Li2Mn2O5 (space group C2/m, No. 12)
functional: r2SCAN+U
remark: the magnetic order is undecided
net spin moment: 0.33 μB per atom

GdRuAl4Ge2 (space group R-3m, No. 166)
functional: r²SCAN
remark: the magnetic order is undecided
net spin moment: 0.00 μB per atom

Au2PbP2 (space group Cmcm, No. 63)
functional: r²SCAN
net spin moment: 0.00 μB per atom

CaIBr (space group R-3, No. 148)
functional: GGA-PBE
net spin moment: 0.00 μB per atom

BaMg2V2O8 (space group R-3, No. 148)
functional: r2SCAN+rVV10
net spin moment: 0.00 μB per atom

Eu2HF3 (space group Pmn21, No. 31)
functional: r²SCAN
net spin moment: 2.33 μB per atom

CsCr5Te2S6 (space group C2/m, No. 12)
functional: GGA-PBE
net spin moment: 0.00 μB per atom

Na2BO2(OH) (space group Pnma, No. 62)
functional: r²SCAN
net spin moment: 0.00 μB per atom

PoSe2 (space group P-3m1, No. 164)
functional: vdW-DF-cx
net spin moment: 0.00 μB per atom

TiNiP (space group P-62m)
functional: r²SCAN
net spin moment: 0.15 μB per atom

La3B2N4 (space group Immm, No. 71)
functional: GGA-PBE
net spin moment: 0.00 μB per atom

YPt5Bi (space group R-3m, No. 166)
functional: r²SCAN
net spin moment: 0.00 μB per atom

TaMnCo2As2 (space group P-4m2, No. 115)
functional: GGA-PBE
net spin moment: 0.67 μB per atom

Sc2FeIr5B2 (space group P4/mbm, No. 127)
functional: GGA-PBE
net spin moment: 0.43 μB per atom

CaSn(BO3)2 (space group P-31c, No. 163)
functional: r²SCAN
net spin moment: 0.00 μB per atom

Fe3CoRh4 (space group Im-3m, No. 229)
functional: r²SCAN
net spin moment: 2.04 μB per atom

Ca(OH)2·H2O (space group Pm, No. 6)
functional: r2SCAN+D3
net spin moment: 0.00 μB per atom

GdPd2Si (space group Pnma)
functional: r²SCAN
net spin moment: 1.81 μB per atom

TlSbSeS (space group Pm)
functional: r2SCAN+rVV10
net spin moment: 0.00 μB per atom

Ca2RuO3Cl (space group Cmcm, No. 63)
functional: r2SCAN+rVV10
net spin moment: 0.00 μB per atom

LiFe6Sn2Ge4 (space group P6/mmm, No. 191)
functional: r²SCAN
net spin moment: 0.00 μB per atom

LiLaMn2O6 (space group Pmc21, No. 26)
functional: r²SCAN
net spin moment: 0.00 μB per atom

KMg(CO3)F (space group P-6c2, No. 188)
functional: HSE06
net spin moment: 0.00 μB per atom

LiAg2Sb (space group Fm-3m, No. 225)
functional: GGA-PBE
net spin moment: 0.00 μB per atom